First-principles data

Compound & Space group & Functional & Remark & min. optical phonon freq. at Γ (imag. as negative) [cm⁻¹] \\
\hline
Gd₂MnCo₂ & Immm & DFT-PBEsol & not the ground state & 97.48 \\